DFT results

Task: estimate the r2SCAN result for NbCoRu2 (Amm2).
Answer: mean Bader basin volume (Nb) 12.4 Å³, mean Bader basin volume (Co) 12.1 Å³ and mean Bader basin volume (Ru) 15.6 Å³

Task: estimate the r²SCAN+rVV10 result for CdZn2AsI3 (Pm).
Answer: mean Bader basin volume (Cd) 23.1 Å³, mean Bader basin volume (Zn) 16.7 Å³, mean Bader basin volume (As) 31.3 Å³ and mean Bader basin volume (I) 46.2 Å³

Q: What does r2SCAN give for V6AlSn (Pm-3)?
A: The mean Bader basin volume (V) is 13.6 Å³, the mean Bader basin volume (Al) is 16.0 Å³ and the mean Bader basin volume (Sn) is 22.8 Å³.

Q: What does r2SCAN give for Am2AlH7 (C2/c)?
A: The mean Bader basin volume (Am) is 21.5 Å³, the mean Bader basin volume (Al) is 4.4 Å³ and the mean Bader basin volume (H) is 8.5 Å³.

Q: What does r2SCAN give for Co4Ni2Pd3 (C2/m)?
A: The mean Bader basin volume (Co) is 10.9 Å³, the mean Bader basin volume (Ni) is 11.0 Å³ and the mean Bader basin volume (Pd) is 15.0 Å³.

Q: What does r2SCAN give for Cu2MgF8 (P21/c)?
A: The mean Bader basin volume (Cu) is 8.6 Å³, the mean Bader basin volume (Mg) is 4.6 Å³ and the mean Bader basin volume (F) is 13.6 Å³.

Task: estimate the r²SCAN+rVV10 result for RbYbBr3 (Pnma).
Answer: mean Bader basin volume (Rb) 29.0 Å³, mean Bader basin volume (Yb) 16.9 Å³ and mean Bader basin volume (Br) 41.2 Å³

Q: What does r2SCAN give for Y3CuGeS7 (P63)?
A: The mean Bader basin volume (Y) is 14.6 Å³, the mean Bader basin volume (Cu) is 12.9 Å³, the mean Bader basin volume (Ge) is 11.8 Å³ and the mean Bader basin volume (S) is 25.3 Å³.

Q: What does r2SCAN give for Rb3TiOF5 (I4mm)?
A: The mean Bader basin volume (Rb) is 26.6 Å³, the mean Bader basin volume (Ti) is 6.8 Å³, the mean Bader basin volume (O) is 19.0 Å³ and the mean Bader basin volume (F) is 16.5 Å³.

Task: estimate the r2SCAN result for Ni2IrSn4 (R-3m).
Answer: mean Bader basin volume (Ir) 22.3 Å³, mean Bader basin volume (Ni) 14.5 Å³ and mean Bader basin volume (Sn) 20.4 Å³

Q: What does r2SCAN give for Ti2Rh5Au (Pbam)?
A: The mean Bader basin volume (Ti) is 9.0 Å³, the mean Bader basin volume (Rh) is 15.7 Å³ and the mean Bader basin volume (Au) is 18.1 Å³.

Q: What does r2SCAN give for Mg3Rh2PtZn3 (P-62m)?
A: The mean Bader basin volume (Mg) is 5.5 Å³, the mean Bader basin volume (Rh) is 22.5 Å³, the mean Bader basin volume (Pt) is 28.0 Å³ and the mean Bader basin volume (Zn) is 15.8 Å³.

Task: estimate the r²SCAN+rVV10 result for Cs2VTeSe2 (C2/m).
Answer: mean Bader basin volume (Cs) 40.3 Å³, mean Bader basin volume (V) 12.0 Å³, mean Bader basin volume (Te) 55.6 Å³ and mean Bader basin volume (Se) 41.9 Å³

Q: What does r²SCAN+U give for RbMnCl2F (P4/mmm)?
A: The mean Bader basin volume (Rb) is 25.7 Å³, the mean Bader basin volume (Mn) is 11.1 Å³, the mean Bader basin volume (Cl) is 29.4 Å³ and the mean Bader basin volume (F) is 16.4 Å³.

Task: estimate the r2SCAN result for Zr6Ru7Ga16 (Fm-3m).
Answer: mean Bader basin volume (Zr) 15.5 Å³, mean Bader basin volume (Ru) 19.1 Å³ and mean Bader basin volume (Ga) 15.1 Å³

Task: estimate the r2SCAN result for TaO(AsO4) (Pnma).
Answer: mean Bader basin volume (Ta) 9.0 Å³, mean Bader basin volume (As) 7.6 Å³ and mean Bader basin volume (O) 16.9 Å³